1. AlGaHf2 in P4/mmm: r²SCAN, from the Fermi surface average plasma frequency 5.77 eV